First-principles data

Within r2SCAN+U+rVV10 fit to orders, Monte Carlo, Cl3InNi (space group Pm-3m) is found to have a Néel temperature TN from a fit to the energies of magnetic orderings of 369 K.
CoF6KNi (space group Pmmm) was studied in r2SCAN+U fit to orders, Monte Carlo, where its Néel temperature TN from a fit to the energies of magnetic orderings equals 359 K.
Within r2SCAN+U fit to orders, Monte Carlo, Cl3NiTl (space group Pm-3m) (transition: Néel) is found to have a Néel temperature TN from a fit to the energies of magnetic orderings of 338 K. When Cl3NiTl (P63/mmc) is measured, the Néel temperature is 13 K (magnetic susceptibility).
Within r2SCAN+U fit to orders, Monte Carlo, Ca4MnO5 (space group R-3m) (transition: Néel) is found to have a Néel temperature TN from a fit to the energies of magnetic orderings of 86 K.